Formula; System; Theory; Remark; E_vert(-1 → -2) − EV in 4H-SiC [eV]; E(q = -2, geometry of q = -1) − E(q = -2, relaxed geometry) [eV]; E_vert(-2 → -1) − EV in 4H-SiC [eV]; E(q = -1, geometry of q = -2) − E(q = -1, relaxed geometry) [eV]; Mass-weighted displacement ΔQ between charge states -1 and -2 [amu^½ Å]
a Si vacancy near the interface of nitrided SiO2 on the polar faces of 4H-SiC; 6.4 Å into the 4H-SiC from interface 2, the C face, (000-1), of 4H-SiC against nitrided SiO2, at a site bonded to 4 C; HSE06; "one site in one model; this method missed its lab check"; 2.67; 0.31; 2.03; 0.32; 0.8